Calculated properties

r²SCAN with spin–orbit coupling gives C12H26S2 [P-1] a band gap Eg including spin-orbit coupling (r2SCAN) of 4.71 eV.
r²SCAN with spin–orbit coupling gives ordered Na0.5Li0.5BaCl3 [P2_1/c, #14] an energy separation of the spin-split valence bands of 0.00 meV, a valence-band spin-splitting coefficient α of 0.00 eV Å, a magnitude of the conduction-band spin splitting of 0.00 meV and a spin-splitting parameter α of the conduction band of 0.00 eV Å.
r2SCAN predicts that Sc4Mg3Fe [P4/mmm] has a mean net atomic charge of Sc from Bader analysis of 0.98 e, a mean net atomic charge of Mg from Bader analysis of -0.51 e and a mean net atomic charge of Fe from Bader analysis of -2.42 e.
r2SCAN predicts that LaRhZn [Pnma, #62] has an unscreened Drude ħω_p of 3.65 eV, a smallest principal Drude plasma energy ħω_p of 3.05 eV, a lowest-energy plasmon of 12.42 eV, a fraction of incident sunlight absorbed by an opaque specimen of 41 %, a T_vis of a 10 nm film of 20 % and a width of the hyperbolic frequency range of 0.00 eV.
r2SCAN gives Pd9Cu2Bi [P4/mmm] a real part ε1 of the complex permittivity for 633 nm light of -11 and an imaginary part of the dielectric function at 633 nm of 20.
r²SCAN with spin–orbit coupling predicts that Co2Ir [Cm, #8] has a MAE per unit volume of 12.8 MJ/m³, a magnetic anisotropy energy (MAE) of 1.5 meV per magnetic atom, an anisotropy field of 23 T, a dimensionless magnetic hardness (κ) of 2.91, a theoretical limit of the magnetic energy product (BH)_max of 377 kJ/m³ and a spin magnetization μ₀M of 1.38 T.
r2SCAN predicts that YbMgPd [Pnma] has an ε2^inter(0.5 eV) of 112, an ε2^inter(0.75 eV) of 59, an ε2^inter(1 eV) of 38, an ε2^inter(1.25 eV) of 31, an ε2^inter(1.5 eV) of 25 and an ε2^inter(2 eV) of 15.
r2SCAN predicts that Al3Co4Si [P4/mmm, #123] has a mean net atomic charge of Co from Bader analysis of -1.64 e, a mean net atomic charge of Al from Bader analysis of 2.05 e and a mean net atomic charge of Si from Bader analysis of 0.40 e.
r2SCAN gives Ta2O3(SeO3)2 [P21/c] an avg. Bader vol. (Ta) of 9.1 Å3, an avg. Bader vol. (Se) of 16.4 Å3 and an avg. Bader vol. (O) of 15.1 Å3.
r2SCAN gives NiSbSi [P2_1/c, #14] an ε2^inter(3 eV) of 28 and an ε2^inter(5 eV) of 10.
r2SCAN gives Ca3Pt2Ag [P4/mmm] an avg. Bader vol. (Ca) of 13.3 Å3, an avg. Bader vol. (Pt) of 30.8 Å3 and an avg. Bader vol. (Ag) of 31.6 Å3.
r2SCAN predicts that AuNaSn [Pnma, #62] has a rigidity modulus of 19.0 GPa, an elastic modulus (E) of 50.8 GPa, a lateral contraction ratio ν of 0.33, a calculated density of 8.03 g/cm^3, a bulk modulus of 48.4 GPa and a universal anisotropy of 0.64.
r²SCAN+rVV10 predicts that As2BaPb2 [R-3m, #166] has a Fermi-level density of states of 0.004 per eV per atom.
r2SCAN gives CsNb2NdO7 [P4/mmm, #123] a conduction-band density-of-states effective mass of 1.2 m_e, an effective density of states at the conduction band edge at 300 K of 3.3e+19 cm⁻³, an energy of the next conduction band above the lowest one of 0.11 eV, a hole effective mass of 2.7 m_e, a hole density-of-states effective mass of 5.2 m_e and an effective density of states in the valence band at 300 K of 3e+20 cm⁻³.
r2SCAN gives LaPd2Pt3 [P6/mmm, #191] an absolute value of eQV_zz/h at the palladium nucleus of 118 MHz and a highest ν_NQR(Pd) of 35.4 MHz.
r2SCAN gives IrO16Rh3Sr8 [I-4, #82] a 4d orbital population per Rh atom (occupied states) of 7.0, a Rh 4d-band center vs. EF (occupied states) of -3.28 eV, a 5d orbital population per Ir atom (occupied states) of 6.4, an Ir 5d-band center vs. EF (occupied states) of -4.50 eV, a 2p orbital population per O atom (occupied states) of 5.1 and an O 2p-band center vs. EF (occupied states) of -3.27 eV.